Calculated properties

[r2SCAN+rVV10] Br2 Pb2 Se1 [R-3m] (remark: without LO-TO splitting): highest phonon wavenumber at q = 0 (without LO–TO splitting) = 143 cm^-1
[DFT (PBEsol)] Cd1 S3 Se1 Zn3 [R3m], +3% shear deformation between [0001] and [11-20] (remark: without LO-TO splitting): highest phonon wavenumber at q = 0 (without LO–TO splitting) = 335 cm^-1